DFT results

1. Cr6Ge6Ho (space group Amm2, no. 38): r2SCAN meta-GGA axial strain εa (%) at a volume strain of 1% 0.16, axial strain εb (%) at a volume strain of 1% 0.43, Δc/c0 in percent at a ΔV/V0 of 1% 0.42
2. HgZn2Se3 (space group Cc): r²SCAN+rVV10 F_vib(50 K) 24 meV atom⁻¹, F_vib(100 K) 18 meV atom⁻¹, F_vib(200 K) -8 meV atom⁻¹, F_vib(298 K) -45 meV atom⁻¹, F_vib(600 K) -202 meV atom⁻¹, F_vib(1000 K) -469 meV atom⁻¹